Simulation summary

Q: What does r2SCAN+U+rVV10 give for BiNi₂TiO₆ in P2₁2₁2₁ (remark: the magnetic order is undecided)?
A: The total magnetic moment per atom is 0.20 μB/atom.

Task: estimate the r²SCAN result for Y₂ZnRuO₆ in P2₁/c.
Answer: formation enthalpy -2.54 eV atom⁻¹

Task: estimate the r2SCAN+DMFT at 600 K with a fixed double counting, paramagnetic result for ScTi3Mn8 in R3m (double counting: fixed, bands: r2scan, kelvin: 600).
Answer: energy gap from paramagnetic DMFT 0.0 eV, mass enhancement m*/m from DFT+DMFT 1.40, DMFT-calculated electronic heat capacity coefficient per f.u. 63.4 mJ/(mol K²), maximum persistent local magnetic moment along one axis in the paramagnetic state (DMFT) 0.40 μB and maximum DMFT instantaneous local moment √⟨m_z²⟩ 2.00 μB

Task: estimate the r²SCAN result for Co₉H₅ in I4/mmm.
Answer: site magnetic moment (max.) 1.85 μB, magnetic polarization J 1.54 T, modulus of the electron spin polarization P(EF) 73 % and energy of the lowest non-ferromagnetic order relative to the ferromagnetic state 119 meV per magnetic atom